Calculated properties

Y₃Ru₈B₆ (Fmmm) / DFT (r2SCAN) / Fermi-level DOS projected onto Y 4d orbitals (per eV per Y atom): 0.26 / Fermi-level DOS projected onto Ru 4d orbitals (per eV per Ru atom): 1.06 / Fermi-level DOS projected onto B 2p orbitals (per eV per B atom): 0.17
Pt₅Zn (C2/m) / DFT (r2SCAN) / Fermi-level DOS projected onto Pt 5d orbitals (per eV per Pt atom): 1.05 / Fermi-level DOS projected onto Zn 3d orbitals (per eV per Zn atom): 0.009
Pt5Zn2Ge (Pbam) / DFT (r2SCAN) / Fermi-level DOS projected onto Pt 5d orbitals (per eV per Pt atom): 0.13 / Fermi-level DOS projected onto Zn 3d orbitals (per eV per Zn atom): 0.004 / Fermi-level DOS projected onto Ge 4s orbitals (per eV per Ge atom): 0.029 / Fermi-level DOS projected onto Ge 4p orbitals (per eV per Ge atom): 0.16
Ti₅Bi (P6̄2m) / DFT (r2SCAN) / Fermi-level DOS projected onto Ti 3d orbitals (per eV per Ti atom): 1.05 / Fermi-level DOS projected onto Bi 6s orbitals (per eV per Bi atom): 0.015 / Fermi-level DOS projected onto Bi 6p orbitals (per eV per Bi atom): 0.17